| crystal | symmetry | case | theory | work function Φ [eV] |
|---|---|---|---|---|
| YZn₄Ga₂(110) surface | Cmmm | 3.9 Å thick film | PBEsol | 4.39 |